crystal & system & method & remark & thermochemical threshold energy at 0 K [eV] \\
\hline
gas-phase dissociative electron attachment e⁻ + SiCpH2 → SiH2⁻ + Cp & - & CCSD(T)//ωB97X-D3(BJ) & not checked against measurements & 0.98 \\
the gas-phase dissociative ionization e⁻ + InMe(SH) → In(SH) + CH3⁺ + 2 e⁻ & - & PBE0-D3(BJ)//ωB97X-D3(BJ) & not checked against measurements & 10.85 \\
dissociative ionization of gas-phase TaF(OH) by electron impact to give Ta(OH)⁺ + F + 2e⁻ & - & PBE0-D3(BJ)//ωB97X-D3(BJ) & not checked against measurements; a ground state's spin is unsure & 13.43 \\
gas-phase dissociative attachment (e + Rh(CO)2(NO) → NO + Rh(CO)2⁻) & - & B2GP-PLYP-D3(BJ)//ωB97X-D3(BJ) & not checked against measurements & -0.32 \\
dissociative electron capture by gaseous ZrCl4(CO) to give ZrCl3(CO)⁻ and atomic chlorine & - & ωB97M-V//ωB97X-D3(BJ) & not checked against measurements & 2.12 \\
dissociative electron capture by gaseous SiOBr2 to give SiBr2⁻ and atomic oxygen & - & ωB97M-V//ωB97X-D3(BJ) & not checked against measurements & 4.00 \\
gas-phase dissociative electron attachment e⁻ + Si(OMe)3(StBu) → Si(OMe)2(StBu)⁻ + OCH3 & - & PBE0-D3(BJ)//ωB97X-D3(BJ) & not checked against measurements & 3.23 \\
ionizing electron–P(SH)2 collision producing P(SH) + SH⁺ + 2e in the gas phase & - & CCSD(T)//ωB97X-D3(BJ) & not checked against measurements; a ground state's spin is unsure & 13.03 \\
gas-phase dissociative ionization e⁻ + HfCl4(thf) → HfCl3(thf)⁺ + Cl + 2 e⁻ & thf: tetrahydrofuran & B2GP-PLYP-D3(BJ)//ωB97X-D3(BJ) & not checked against measurements & 10.48 \\
dissociative ionization of gas-phase SnH2(OH)2 by electron impact to give SnH(OH)2⁺ + H + 2e⁻ & - & ωB97M-V//ωB97X-D3(BJ) & not checked against measurements & 10.73 \\
gas-phase dissociative ionization e⁻ + Nb(NtBu)(NEt2)3 → Nb(NtBu)(NEt2)2⁺ (rearranged) + NEt2 + 2 e⁻ & - & PBE0-D3(BJ)//ωB97X-D3(BJ) & not checked against measurements & 8.91 \\
gas-phase dissociative ionization e⁻ + Ir(EtCp)(CO) → Ir(CO)⁺ + EtCp + 2 e⁻ & - & PBE0-D3(BJ)//ωB97X-D3(BJ) & not checked against measurements; a ground state's spin is unsure & 11.81 \\
gas-phase dissociative ionization e⁻ + InMe(NEtMe) → In(NEtMe)⁺ + CH3 + 2 e⁻ & - & PBE0-D3(BJ)//ωB97X-D3(BJ) & not checked against measurements & 7.49 \\
the gas-phase dissociative electron attachment e⁻ + Pt(OAc)2 → Pt(OAc)⁻ (rearranged) + OAc & - & B2GP-PLYP-D3(BJ)//ωB97X-D3(BJ) & not checked against measurements & 2.51 \\
the gas-phase dissociative ionization e⁻ + nHexNH2 → CH3CH2CH2CH2CH2CH2⁺ (rearranged) + NH2 + 2 e⁻ & parent molecule: hexylamine & ωB97M-V//ωB97X-D3(BJ) & - & 10.39 \\
dissociative ionization of gas-phase PHBr by electron impact to give PBr⁺ + H + 2e⁻ & - & ωB97M-V//ωB97X-D3(BJ) & not checked against measurements & 11.95 \\
reaction SiHFI(g) + e⁻ → SiHF(g) + I⁻(g) & - & B2GP-PLYP-D3(BJ)//ωB97X-D3(BJ) & not checked against measurements & -0.96 \\
gas-phase ion-pair dissociation e⁻ + ZrF2Cl → ZrFCl⁺ + F⁻ + e⁻ & - & B2GP-PLYP-D3(BJ)//ωB97X-D3(BJ) & not checked against measurements & 10.76 \\
gas-phase dissociative attachment (e + Ir(OH)3 → OH + Ir(OH)2⁻) & - & B2GP-PLYP-D3(BJ)//ωB97X-D3(BJ) & not checked against measurements & 1.38 \\
gas-phase dissociative electron attachment e⁻ + Si(nPr) → Si⁻ + nPr & - & ωB97M-V//ωB97X-D3(BJ) & not checked against measurements & 1.58 \\
gas-phase dissociative electron attachment e⁻ + IrCp(PH3) → IrCp⁻ + PH3 & - & B2GP-PLYP-D3(BJ)//ωB97X-D3(BJ) & not checked against measurements & 1.41 \\
dissociative ionization of gas-phase TeOBr2 by electron impact to give TeBr2⁺ + O + 2e⁻ & - & r2SCAN-D4//ωB97X-D3(BJ) & not checked against measurements & 12.21 \\
gas-phase ion-pair formation e⁻ + AlMe2(StBu) → AlMe(StBu)⁺ + CH3⁻ + e⁻ & - & B2GP-PLYP-D3(BJ)//ωB97X-D3(BJ) & not checked against measurements & 9.46 \\
gas-phase dissociative electron attachment e⁻ + Ga(acac) → Ga⁻ + acac & acac: acetylacetonato & PBE0-D3(BJ)//ωB97X-D3(BJ) & not checked against measurements; an atom's spin-orbit lowering may be too small & 3.92 \\
gas-phase dissociative ionization e⁻ + HfCl2(NMe2)2 → HfCl2(NMe2) + NMe2⁺ + 2 e⁻ & - & ωB97M-V//ωB97X-D3(BJ) & not checked against measurements; a ground state's spin is unsure; the ion is taken intact, though it has a lower isomer & 12.97 \\
gas-phase dissociative electron attachment e⁻ + ZnHMe → ZnH⁻ + CH3 & - & CCSD(T)//ωB97X-D3(BJ) & not checked against measurements & 2.38 \\
gas-phase dissociative ionization e⁻ + HfEtCl → HfCl⁺ + C2H5 + 2 e⁻ & - & PBE0-D3(BJ)//ωB97X-D3(BJ) & not checked against measurements; the spin-orbit correction may lower a closed shell slightly too much & 9.77 \\
gas-phase dissociative ionization e⁻ + AcOnBu → nBu + OAc⁺ (rearranged) + 2 e⁻ & parent molecule: butyl acetate & r2SCAN-D4//ωB97X-D3(BJ) & - & 11.28 \\
gas-phase ion-pair formation e⁻ + Si(nBu)Cl2 → Si(nBu)Cl⁺ + Cl⁻ + e⁻ & - & B2GP-PLYP-D3(BJ)//ωB97X-D3(BJ) & not checked against measurements & 7.73 \\
gas-phase dissociative ionization e⁻ + WF5(NEt2) → WF5⁺ + NEt2 + 2 e⁻ & - & PBE0-D3(BJ)//ωB97X-D3(BJ) & not checked against measurements & 12.06 \\
reaction PtOF2(g) + e⁻ → PtF2(g) + O⁻(g) & - & CCSD(T)//ωB97X-D3(BJ) & not checked against measurements & 1.03 \\
gas-phase ion-pair formation e⁻ + HfH(NMe2) → HfH⁺ + NMe2⁻ + e⁻ & - & PBE0-D3(BJ)//ωB97X-D3(BJ) & not checked against measurements; the spin-orbit correction may lower a closed shell slightly too much & 10.42 \\